GFN1-xTB (tight binding) run on AlGaP2 [R3m], 38% unlike-species pairs, R3m ordering finished: ΔE relative to the R3m ordered structure (25% unlike pairs) = -8.618 meV atom⁻¹